- BaPbCa2Te4 (P4/mmm): PET-OMat-S (machine-learned potential) ΔH_mix relative to BaCaTe2 (P4/mmm) and PbCaTe2 (P4/mmm) 17.86 meV per atom